| crystal | space group | theory | remark | bulk modulus [GPa] | lab value |
|---|---|---|---|---|---|
| GeSi9 | No. 160 | PET-MAD-S 1.6 (machine-learned potential) | - | 86 | - |
| CaSn2Br6 | No. 166 | rVV10 | - | 19 | - |
| YNi2In | No. 194 | PBEsol | - | 107 | - |
| Hf2TiSSe5 | No. 156 | rVV10 | - | 37 | - |
| KAlS2 | C2/c | PBEsol | - | 18 | - |
| Mg2HfZn6 | P6/mmm | PBEsol | - | 83 | - |
| Zn3Se2Te | No. 156 | Stillinger-Weber (force field) | - | 77 | - |
| Zn2SnSiN4 | No. 82 | MACE-MPA-0 (machine-learned potential) | - | 148 | - |
| Sc3In3YN7 | No. 160 | PBEsol | - | 191 | - |
| hexagonal close-packed Ru | - | PBEsol | - | 349 | bulk modulus 320.8 GPa (298 K, isothermal) |
| W2IrRh | No. 123 | r2SCAN | - | 338 | - |
| BaAuAgGe2 | No. 119 | PBEsol | - | 73 | - |
| ReMo3S4Se2Te2 | No. 156 | r²SCAN+D3(BJ) | - | 53 | - |
| RbLiCdSeS | No. 20 | PET-OMAD-S (machine-learned potential) | - | 24 | - |
| MgTiRhTl | No. 216 | PET-OMAD-S+D3(BJ) (machine-learned potential) | - | 139 | - |
| MgCN2 | No. 12 | r2SCAN | - | 108 | - |
| SrCu2SiS4 | No. 121 | PET-OMAD-S (machine-learned potential) | - | 62 | - |
| AsSeCl | No. 12 | r²SCAN+D3(BJ) | - | 25 | - |
| CaMg2ZnBi2N6 | No. 1 | PBEsol | - | 104 | - |
| Nb3VP4 | No. 156 | PET-OMat-S (machine-learned potential) | doubtful: it relaxed to a cell whose proportions differ from the given one's by over 8% | 156 | - |
| Mg2CdZnSe4 | No. 38 | PET-OMAD-S+D3(BJ) (machine-learned potential) | - | 54 | - |
| Al4SbAs3 | No. 221 | PBEsol | - | 81 | - |
| Ti6InGaN2 | No. 225 | PBEsol | - | 173 | - |
| V3ZnC2 | No. 194 | PBEsol | - | 202 | - |